Calculated properties

aqueous-phase [Ba(OH)₂(H₂O)₆], distorted square antiprismatic, singlet / B3LYP-D4/C-PCM with no outer waters / shortest bond length from Ba to hydroxide: 2.763 Å / longest bond length from Ba to hydroxide: 2.779 Å / shortest bond length from Ba to water: 2.791 Å / longest bond length from Ba to water: 2.916 Å